DFT results

1. LuAlB2O6 (space group R-3), +0.8% biaxial strain in the (0001) plane: HSE06 perpendicular strain ε⊥ along the (0001) normal -0.709 %